Simulation summary

At the rev-vdW-DF2 level, an ordered monolayer of the phosphonic acid C12H27O3P (R-PO(OH)2 → RPO3H* + ½ H2, R = dodecyl) on bare Mo(110) (3.58 molecules per nm², 1 per cell) (remark: not checked against measurements) shows a grafting energy per molecule from the vapour onto the ungrafted surface (favourable when negative) of -3.60 eV, an areal reaction energy ΔE/A (uncoated surface and gas as reference, ΔE < 0 favorable) of -12.9 eV/nm² and a work function of the bare surface of 4.86 eV.